Calculated properties

- Lu24Cu7WO48 [P1]: r2SCAN+U bulk modulus 162 GPa
- triclinic Zn<sub>2</sub>V<sub>2</sub>O<sub>7</sub> [P-1, No. 2]: HSE calculated least direct gap 3.80 eV
- rhombohedral Ni<sub>3</sub>Se<sub>8</sub> [R-3, No. 148]: GGA-PBEsol calculated band gap 0.00 eV
- orthorhombic LaYO<sub>3</sub> [Ibca, No. 73]: r²SCAN bulk modulus 130 GPa
- cubic FeSe<sub>2</sub> (221) surface, spin polarization neglected: r²SCAN surface energy 1.17 J/m2
- orthorhombic MgTi<sub>4</sub>N<sub>5</sub> [Immm, No. 71]: r²SCAN formation energy -1.81 eV/atom
- GaTa3O9 [Pmma]: HSE volume 12.1 Å³/atom
- orthorhombic Y<sub>16</sub>InSi<sub>31</sub> [Fmm2, No. 42]: r²SCAN net magnetic moment 0.00 μB/atom